Simulation summary

ZnCaBa in #123
functional: r²SCAN
electronic DOS in a window of about ±0.4 eV centered on the Fermi energy: 0.850 states/eV per atom